DFT results

DFT (LDA) gives tetragonal ScCsNa2F6 [I4/m, no. 87] (remark: doubtful) a hole mass (harmonic mean over directions) of 2.758 m_e.
DFT-PBEsol gives zinc blende hafnium carbide a calculated smallest direct gap of 0.185 eV.
DFT-PBE gives rhombohedral FeMn3Ge4 [R3, no. 146] (P = 4 GPa) a density of states within about 0.2 eV of the Fermi level of 0.527 states/eV per atom, a spin polarisation near the Fermi level of -50.70 % and a largest spin moment on one atom of 2.072 μB.
HSE06@PBE gives tetragonal LaSiGeTaO8 [I-4m2, no. 119] (-1.5% biaxial strain parallel to (100)) a calculated band gap of 5.0 eV.